First-principles data

1. Cu in Fm-3m, cleavage through a sheet of Zr on Cu sites in the (111) plane, 4.52 Zr per nm² or 1 per 4 primitive cells of the plane, neutral cell, cut between atomic planes 2.06 Å apart: r2SCAN+rVV10 on r2SCAN geometries (remark: not checked against measurements) change in work of separation per Zr solute atom vs. the undoped crystal, without surface relaxation -0.46 eV, peak cohesive stress in unrelaxed cleavage, approximated by the stress at r2SCAN's peak-stress opening 21.5 GPa, peak traction change Δσ_max/σ_max,0 relative to the pure crystal (estimated at the r²SCAN peak opening) -10.5 %
2. Al in #225, cleavage fracture on a (111) plane decorated with Zr_Al substitutional defects, 1 Zr per 4 primitive in-plane unit cells (planar density 3.63 × 10¹⁴ cm⁻²), electrically neutral cell, fracture plane between layers initially 2.30 Å apart: RPBE on rescaled r2SCAN geometries (remark: not checked against measurements) change in work of separation per Zr solute atom vs. the undoped crystal, without surface relaxation 0.37 eV, peak cohesive stress in unrelaxed cleavage, approximated by the stress at r2SCAN's peak-stress opening 12.2 GPa, peak traction change Δσ_max/σ_max,0 relative to the pure crystal (estimated at the r²SCAN peak opening) 12.4 %